At the DFT-PBEsol level, Ba6 Ge1 O2 Si1 (Imm2) (at 2 GPa) shows a volume of 28.4 Å³/atom.

At the DFT-HSE06 level, CdHg2ZnSTe3 (Amm2) shows a volume of 31.2 Å³/atom.

According to SevenNet-l3i5 (machine-learned potential), Ag4 La3 Lu1 O4 (I4mm) has a volume of 21.5 Å³/atom.

According to HSE06+D3(BJ), GaCl (C2/m) has a volume of 26.6 Å³/atom.